Computed values

InGaZnO$_4$ in a low-density amorphous state at 4.75 g/cm³, Ga atom (bonded to 4 O; 3.82 Å from the defect) at an O vacancy holding one H (charge -1; as H on metal; the missing O was bonded to 1 In, 1 Ga and 2 Zn; nearest metals Zn at 1.7 Å, Ga at 2.0 Å, Zn at 2.3 Å, In at 2.5 Å and Zn at 3.2 Å) by DFT (r2SCAN) (remark: not checked against measurements; a learned potential made the glass; it may ionize in a larger cell; metals trap two of the electrons, and in HSE06 such forms are almost never as stable as charge +1; without the cell's charged background, about 0.2 eV higher per unit of positive charge; with the core hole its sign may differ) → initial-state Ga 1s binding-energy shift (relative to its element's mean in the defect-free film) 0.06 eV, initial-state Ga 1s binding-energy shift (relative to the same atom without the defect) 0.01 eV